Q: What does r2SCAN+rVV10 give for the reaction O-H* + InMe3 → O-InMe2* + CH4 (first ligand exchange) on hydroxylated α-Al$_{2}$O$_{3}$(0001) with 5.1 terminal and 5.1 bridging OH per nm² (A$_{cell}$ = 1.37 nm²) (remark: not checked against measurements)?
A: The reactant E$_{ad}$ (negative for exothermic adsorption) is -0.93 eV, the reaction energy with reactants and products at infinite separation is -2.50 eV and the energy change on going from infinitely separated reactants to surface-bound products, before any desorb is -2.06 eV.

Task: estimate the r2SCAN+rVV10 result for the ligand transfer F* + SiHCl(CH3)2 → Cl* + SiHF(CH3)2, which hands Cl to a top Li atom (originally bonded to 5 F) on (100) surface of LiF (1.18 nm² slab cell) (remark: not checked against measurements).
Answer: binding energy of the reactant on the surface before reaction (negative if bound) -0.37 eV, E(adsorbed products) − E(separated reactants) 0.48 eV and energy change of reaction at infinite separation of reactants and products, using the lowest-energy form of the surface found -0.10 eV

Task: estimate the RPBE//r2SCAN+rVV10 result for the reaction O-Zr(MeCp)2(OMe)* + H2O → O-Zr(MeCp)2(OH)* + MeOH (co-reactant's ligand exchange; following O-H* + Zr(MeCp)2Me(OMe) → O-Zr(MeCp)2(OMe)* + CH4; the grafted Zr is bonded to one O of the surface) on α-cristobalite SiO2(101) with 4.9 single silanols per nm² (1.63 nm² cell) (remark: not checked against measurements).
Answer: reactant E$_{ad}$ (negative for exothermic adsorption) -0.17 eV, reaction energy with reactants and products at infinite separation -0.42 eV, energy of the separated products relative to the separated reactants for the best site identified -0.41 eV, energy change on going from infinitely separated reactants to surface-bound products, before any desorb -0.42 eV and gaseous product desorption energy 0.00 eV

Task: estimate the r2SCAN+rVV10 result for the reaction Si-H* + SiH(NMe2)3 → Si-SiH(NMe2)2* + HNMe2 (ligand exchange on a hydrogen-ended surface) on Si(111):H (one H per top-layer Si) (A$_{cell}$ = 1.15 nm²) (remark: not checked against measurements).
Answer: reactant E$_{ad}$ (negative for exothermic adsorption) -0.51 eV, reaction energy with reactants and products at infinite separation 0.30 eV, energy change on going from infinitely separated reactants to surface-bound products, before any desorb -0.11 eV and gaseous product desorption energy 0.41 eV

Q: What does ωB97M-V//r2SCAN+rVV10 give for the reaction Al(CH3)3(g) → Al(CH3)2* + CH3* (dissociative adsorption) at two atoms of one trimer (bare As and bare As) on clean (111)B surface of InAs with 2×2 reconstruction (in-plane supercell area 1.92 nm²) (remark: not checked against measurements)?
A: The pre-reaction adsorption energy, negative when bound is -0.74 eV and the product energy referenced to the separated reactants, at the energetically preferred site found is -1.08 eV.

Task: estimate the HSE06-D3(BJ)//r2SCAN+rVV10 result for the etch step SF6(g) → 2 F (each on 1 Si) + SF4 (on 1 Ge), where the SF4 is held only through its F, with no bond from its S to the surface (SF6 breaking its S-F bond) on bare Si0.5Ge0.5(100), with buckled dimers (p(2×2)) (1.22 nm² cell) (remark: not checked against measurements; one random arrangement of the alloy).
Answer: initial-state adsorption energy E$_{ad}$ (negative for binding) -0.28 eV and ΔE (separated reactants → product) -4.55 eV

Q: What does rev-vdW-DF2//r2SCAN+rVV10 give for the reaction O-H* + HfCp(NMe2)3 → O-Hf(C5H5)(NMe2)2* + HNMe2 (first ligand exchange) on hydroxylated monoclinic ZrO2(-111), with 4.5 bridging OH per nm² (1.33 nm² cell) (remark: not checked against measurements; includes a rearrangement of the surface)?
A: The reactant E$_{ad}$ (negative for exothermic adsorption) is -1.20 eV.

Q: What does HSE06-D3(BJ)//r2SCAN+rVV10 give for the ligand transfer O* + COF2 → O-COF* + F*, which hands F to a top Ga atom (originally bonded to 3 O) on bare β-Ga2O3(010) (1.37 nm² cell) (remark: not checked against measurements; the surface is metastable, as it has a lower form)?
A: The binding energy of the reactant on the surface before reaction (negative if bound) is -0.71 eV and the ΔE$_{rxn}$ (separated reactants → product) is -3.57 eV.